{"formula": "hexagonal GdCsO2", "sg": "P6_3/mmc, #194", "xc": "HSE", "maximum local magnetic moment [μ_B]": 6.89, "μ_0M [T]": 0.00, "energy change from FM to the most stable non-FM ordering [meV per magnetic atom]": -2}
{"formula": "orthorhombic VK3Se4", "sg": "Pnma, #62", "case": "element: V", "xc": "r²SCAN+U+V (U and V by linear response)", "highest r2SCAN+U+V on-site magnetic moment [μ_B]": 0.00}
{"formula": "KAg2Se2", "sg": "I4/mmm", "xc": "r²SCAN", "ρ_calc [g cm⁻³]": 5.54, "energy above the lowest-energy combination of other phases [meV atom⁻¹]": 40, "N(E_F) [per eV per atom]": 0.70}
{"formula": "cubic RuBa2H6", "sg": "Fm-3m, #225", "xc": "r²SCAN+rVV10", "atomic volume [Å^3/atom]": 14.1}
{"formula": "monoclinic indium(III) molybdate", "sg": "C2/c, #15", "xc": "r²SCAN", "shear modulus of elasticity [GPa]": 22, "Young's modulus [GPa]": 55}
{"formula": "orthorhombic SnAcGe(131) surface", "sg": "Cmcm, #63", "xc": "r²SCAN", "surface energy per unit area [J m-2]": 0.66}
{"formula": "tetragonal Al5Rh3NiO", "sg": "I-4m2, #119", "xc": "r²SCAN", "B_0 [GPa]": 195}
{"formula": "tetragonal ScTh2Si2", "sg": "P4/mbm, #127", "xc": "r²SCAN", "B_0 [GPa]": 95}
{"formula": "cubic ordered CaTe0.5Se0.5", "sg": "Fd-3m, #227", "case": "point defect V_Se^{0}, Se-rich", "xc": "r²SCAN+rVV10", "defect formation energy [eV]": 5.24}
{"formula": "rhombohedral TaSc2S6(11-23) surface", "sg": "R-3, #148", "xc": "vdW-DF-cx", "surface energy per unit area [J m-2]": 0.50}
{"formula": "Ca2TaSbO7", "sg": "Imma", "xc": "r²SCAN", "shear modulus of elasticity [GPa]": 108, "Young's modulus [GPa]": 265}
{"formula": "orthorhombic ordered Hf1.5Zr0.5O3(101) surface", "sg": "Cmm2, #35", "xc": "r²SCAN", "surface energy per unit area [J m-2]": 1.79}
{"formula": "orthorhombic MoTaGeB2", "sg": "Pmmn, #59", "xc": "r²SCAN", "B_0 [GPa]": 232}
{"formula": "orthorhombic In5ZnCuRh5", "sg": "Pmn2_1, #31", "case": "no spin", "xc": "r²SCAN+rVV10", "ρ_calc [g cm⁻³]": 10.66, "cohesion energy [eV atom⁻¹]": 4.41, "N(E_F) [per eV per atom]": 0.386}
{"formula": "monoclinic NbCuF8", "sg": "P2/c, #13", "xc": "r²SCAN", "remark": "the magnetic order is undecided", "magnetization M [μ_B/atom]": 0.20}
{"formula": "rhombohedral Sc2GeTe4", "sg": "R-3m, #166", "xc": "r²SCAN+rVV10", "ρ_calc [g cm⁻³]": 5.49, "cohesion energy [eV atom⁻¹]": 4.19}
{"formula": "triclinic Be4Cu9Mg8", "sg": "P1, #1", "xc": "GGA-PBEsol", "B_0 [GPa]": 87}
{"formula": "orthorhombic TaZr3Ca23RbO32", "sg": "Amm2, #38", "xc": "r²SCAN0", "theoretical E_g [eV]": 6.41}
{"formula": "tetragonal Na3SeF(110) surface", "sg": "P4/mbm, #127", "xc": "r²SCAN", "ionization potential (IP) [eV]": 3.20}
{"formula": "trigonal Ti8Hf3AgS16", "sg": "P-3m1, #164", "xc": "r²SCAN", "shear modulus of elasticity [GPa]": 28, "Young's modulus [GPa]": 73}
{"formula": "monoclinic WNaO3", "sg": "C2/m, #12", "xc": "r²SCAN", "shear modulus of elasticity [GPa]": 98, "Young's modulus [GPa]": 250}
{"formula": "orthorhombic Y3La5O12", "sg": "I2_12_12_1, #24", "xc": "HSE", "theoretical E_g [eV]": 4.70}
{"formula": "orthorhombic CdMg2Cu3Cs3Te6", "sg": "F222, #22", "xc": "HSEsol", "theoretical smallest direct band-gap energy E_g,dir [eV]": 2.53, "theoretical SOC-corrected band gap [eV]": 2.30, "ρ_calc [g cm⁻³]": 5.45, "energy above the lowest-energy combination of other phases [meV atom⁻¹]": -2}
{"formula": "trigonal Ti6Au3N4", "sg": "P-31m, #162", "xc": "r²SCAN", "ρ_calc [g cm⁻³]": 9.48, "cohesion energy [eV atom⁻¹]": 5.79, "N(E_F) [per eV per atom]": 0.64}